crystal & space group & case & method & ΔEf [eV] \\
\hline
MgFeRh4Al2 & P4/mmm & neutral Mg-on-Al antisite (site 2 of 2), 32-atom cell, from the pure elements & GGA-PBEsol & 1.4 \\
Ba4LaSn3O12 & Im-3m & V(O)^× center (next to 1 Sn), relative to the pure elements, supercell of 40 atoms & GGA-PBEsol & 0.4 \\